Calculations on a surface Ir atom (bonded to 9 Ir, and to O of the adsorbate; 1.2 Å below the adsorbate-free surface's top heavy atom) beside intact adsorbed tBuOH on (111) surface of iridium with 25% of its fcc hollows occupied by oxygen in a 2×2 superstructure (0.98 nm⁻² coverage) with r2SCAN ΔSCF on r2SCAN+rVV10 geometries (remark: its lab check passed, but had no case like this) yield a core-level Ir 4f7/2 binding energy (from the Fermi level, calibrated to one measured line) of 60.42 eV, a core-level Ir 4f7/2 binding-energy shift (relative to the substrate's own line) of -0.38 eV, an initial-state part of the Ir 4f7/2 shift (relative to the substrate's own line) of -0.40 eV and a final-state (screening) part of the Ir 4f7/2 shift (relative to the substrate's own line) of 0.02 eV.